First-principles data

crystal & symmetry & case & method & EA [eV] \\
\hline
Na3LiS4 & P-6m2 & (11-20) surface, 4.3 Å film & DFT (PBEsol) & 2.3 \\
(110)-oriented ordered PbS$_{0.5}$Se$_{0.5}$ surface & P4/mmm, No. 123 & t$_{film}$ = 9.2 Å & revPBE & 3.5 \\